formula; system; functional; remark; result
low-density non-crystalline InGaZnO4 (mass density 5.53 g/cm³); O atom (neighbours Ga at 1.76 Å (which has 4 O), Ga at 1.79 Å (4 O)), no defects, quench #5, broadening = 1 eV, energy calibrated to expt. ZnO peak; r²SCAN with half a core hole; "not checked against measurements; a learned potential made the glass"; "maximum cross-section σ_max of the 1st of 2 O K-edge absorption peaks 1.07 Mb; cross section at the 2nd of 2 maxima in the O K-edge NEXAFS 1.12 Mb"
amorphous In-Zn oxide (In:Zn = 5:1); "O atom (of a hydroxyl; neighbours In at 2.26 Å (which has 5 O), In at 2.26 Å (6 O), In at 2.30 Å (5 O); H at 1.020 Å; 1.02 Å from the defect) at interstitial H (charge +1; as a hydroxyl; nearest metals In at 2.6 Å, In at 2.6 Å, In at 2.6 Å, In at 2.8 Å and Zn at 2.8 Å), 1 eV broadening, energy scale calibrated to ZnO's measured peak"; LAK with a full core hole on r²SCAN geometries; "not checked against measurements; a learned potential made the glass; includes a lasting rearrangement of the glass"; "maximum cross-section σ_max of the 1st of 3 O K-edge absorption peaks 0.73 Mb; cross section at the 2nd of 3 maxima in the O K-edge NEXAFS 1.31 Mb; peak absorption cross section σ_peak at the oxygen K edge (3rd peak out of 3) 0.34 Mb"
amorphous In-Ga-Zn-O (In:Ga:Zn = 5:1:6); O atom (neighbours Zn at 1.90 Å (which has 4 O), Zn at 1.90 Å (4 O), Zn at 2.00 Å (4 O), Zn at 2.05 Å (4 O)), no defects, quench #6, broadening = 1 eV, energy calibrated to expt. ZnO peak; r²SCAN with a full core hole; "not checked against measurements; a learned potential made the glass"; "maximum cross-section σ_max of the 1st of 4 O K-edge absorption peaks 1.03 Mb; cross section at the 2nd of 4 maxima in the O K-edge NEXAFS 0.96 Mb; peak absorption cross section σ_peak at the oxygen K edge (3rd peak out of 4) 0.45 Mb; cross section at the 4th of 4 maxima in the O K-edge XANES 0.47 Mb"
amorphous In-Ga-Zn-O (In:Ga:Zn = 1:4:1); O atom (neighbours Ga at 1.84 Å (which has 4 O), Ga at 1.87 Å (4 O), Ga at 2.13 Å (6 O)), no defects, quench #8, broadening = 1 eV, energy calibrated to expt. ZnO peak; LAK with a full core hole on r²SCAN geometries; "not checked against measurements; a learned potential made the glass"; "maximum cross-section σ_max of the 1st of 4 O K-edge absorption peaks 1.15 Mb; cross section at the 2nd of 4 maxima in the O K-edge NEXAFS 0.79 Mb; peak absorption cross section σ_peak at the oxygen K edge (3rd peak out of 4) 0.68 Mb; cross section at the 4th of 4 maxima in the O K-edge XANES 0.38 Mb"
non-crystalline Ga-Zn oxide of metal composition Ga:Zn = 5:1; O atom (neighbours Ga at 1.84 Å (which has 4 O), Ga at 1.86 Å (4 O), Ga at 2.16 Å (5 O), Zn at 2.29 Å (5 O)), no defects, quench #2, broadening = 1 eV, energy calibrated to expt. ZnO peak; LAK with a full core hole on r²SCAN geometries; "not checked against measurements; a learned potential made the glass"; "maximum cross-section σ_max of the 1st of 2 O K-edge absorption peaks 1.19 Mb; cross section at the 2nd of 2 maxima in the O K-edge NEXAFS 0.52 Mb"
non-crystalline Ga-Zn oxide of metal composition Ga:Zn = 2:1; "O atom (neighbours Ga at 1.87 Å (which has 4 O), Ga at 1.94 Å (4 O), Zn at 2.06 Å (3 O), Zn at 2.07 Å (5 O); 3.0 Å from the defect) at an O vacancy (charge 0; the missing O was bonded to 2 Ga and 1 Zn; nearest metals Zn at 1.3 Å, Ga at 1.6 Å, Ga at 2.8 Å, Ga at 3.2 Å and Ga at 3.5 Å), smeared by 1 eV, energy axis anchored to the peak position measured for ZnO"; r²SCAN with a full core hole; "not checked against measurements; a learned potential made the glass; includes a lasting rearrangement of the glass"; "maximum cross-section σ_max of the 1st of 3 O K-edge absorption peaks 1.23 Mb; cross section at the 2nd of 3 maxima in the O K-edge NEXAFS 0.83 Mb; peak absorption cross section σ_peak at the oxygen K edge (3rd peak out of 3) 0.57 Mb"